DFT results

RhAg5 in #123 was studied in SevenNet-l3i5 (machine-learned potential) (remark: without LO-TO splitting), where its highest zone-center phonon equals 175 cm-1. In3GaPSb3 in #160 (at 1 GPa) was studied in PET-OMat-S (machine-learned potential) (remark: without LO-TO splitting), where its highest zone-center phonon equals 292 cm-1. Within MACE-MPA-0 (machine-learned potential), TaCu2Al3 in P4mm (remark: without LO-TO splitting) is found to have a highest zone-center phonon of 274 cm-1. Within PET-OMAD-S (machine-learned potential), Zr4RuCu in Cmmm (remark: without LO-TO splitting) is found to have a highest zone-center phonon of 220 cm-1. Within SevenNet-l3i5 (machine-learned potential), SrAu2Al3 in P6/mmm (remark: without LO-TO splitting) is found to have a highest zone-center phonon of 298 cm-1. Sr2HfSnO6 in C2/m (on the lattice of Sr2TiSnO6) was studied in r2SCAN+D3(BJ)-ATM (remark: without LO-TO splitting), where its highest zone-center phonon equals 883 cm-1. Within PET-OMat-S (machine-learned potential), MgSbSe2Br in C2/m (remark: without LO-TO splitting) is found to have a highest zone-center phonon of 265 cm-1. Within HSE06, La2AlSi in #38 (remark: without LO-TO splitting) is found to have a highest zone-center phonon of 332 cm-1. Pb2Zn4S5Se in R3m (on the lattice of Hg2Zn4S5Se) was studied in PBEsol (remark: without LO-TO splitting), where its highest zone-center phonon equals 381 cm-1. TaNbAs2O10 in #38 (on the lattice of TaNbV2O10) was studied in r2SCAN (remark: without LO-TO splitting), where its highest zone-center phonon equals 973 cm-1. Fr2MoCuI6 in Fm-3m (at 1.5 GPa) was studied in BEEF-vdW (remark: not the ground state; without LO-TO splitting), where its highest zone-center phonon equals 160 cm-1. D019 WCo3 in #194 (-2% uniaxial strain along [0001]) was studied in EAM (force field) (remark: without LO-TO splitting), where its highest zone-center phonon equals 316 cm-1. CsZnSb in #160 was studied in LDA (remark: without LO-TO splitting), where its highest zone-center phonon equals 212 cm-1. Within HSE06, ordered Cs0.5Na0.5I in #129 (remark: without LO-TO splitting) is found to have a highest zone-center phonon of 174 cm-1. Ru2GaAl in P4/mmm was studied in SG4 (remark: without LO-TO splitting), where its highest zone-center phonon equals 329 cm-1. Within MACE-MPA-0 (machine-learned potential), InGa6N4Sb3 in #8 (remark: without LO-TO splitting) is found to have a highest zone-center phonon of 544 cm-1. Sb4Se4BrCl3 in #156 (-1.2% uniaxial strain along [1-100]) was studied in rVV10 (remark: without LO-TO splitting), where its highest zone-center phonon equals 209 cm-1. Na3CrMo2O6 in #12 was studied in PBEsol (remark: not the ground state; doubtful: the cells may be in different spin or electronic states, so their differences needn't come from the stated change; without LO-TO splitting), where its highest zone-center phonon equals 614 cm-1. Y3Zn2Si in #123 was studied in SevenNet-0 (machine-learned potential) (remark: without LO-TO splitting), where its highest zone-center phonon equals 203 cm-1. TaZnGaGe in #119 was studied in HISS (remark: without LO-TO splitting), where its highest zone-center phonon equals 235 cm-1. Zn3SeTe2 in #44 was studied in Stillinger-Weber (force field) (remark: without LO-TO splitting), where its highest zone-center phonon equals 311 cm-1. cobalt(II) telluride (CoTe) in #194 was studied in PBEsol (remark: without LO-TO splitting), where its highest zone-center phonon equals 244 cm-1. LaGaF6 in R-3 was studied in AM05 (remark: without LO-TO splitting), where its highest zone-center phonon equals 619 cm-1. MgHg3S4 in P3m1 was studied in vdW-DF-cx (remark: without LO-TO splitting), where its highest zone-center phonon equals 348 cm-1. Within MACE-MPA-0 (machine-learned potential), Fe6GaGe in P4/mmm (remark: without LO-TO splitting) is found to have a highest zone-center phonon of 243 cm-1. WMoTiC3 in #174 was studied in HSE06 (remark: without LO-TO splitting), where its highest zone-center phonon equals 680 cm-1. hexagonal hafnium diboride (+2.25% biaxial strain in the (10-10) plane) was studied in PET-MAD-S 1.6 (machine-learned potential) (remark: without LO-TO splitting), where its highest zone-center phonon equals 762 cm-1. V2Cu in Fmmm was studied in PBEsol (remark: without LO-TO splitting), where its highest zone-center phonon equals 301 cm-1. CdHg3TeSe3 in #8 was studied in r2SCAN (remark: without LO-TO splitting), where its highest zone-center phonon equals 178 cm-1. Within r2SCAN, HfPtGa in #194 (remark: without LO-TO splitting) is found to have a highest zone-center phonon of 226 cm-1. NbS2F2 in P-1 (at 1 GPa) was studied in SevenNet-l3i5+D3(BJ) (machine-learned potential) (remark: without LO-TO splitting), where its highest zone-center phonon equals 515 cm-1. Within PET-OMat-S (machine-learned potential), Cu3Au-type MnNi3 (+2% uniaxial strain along [110]) (remark: without LO-TO splitting) is found to have a highest zone-center phonon of 285 cm-1.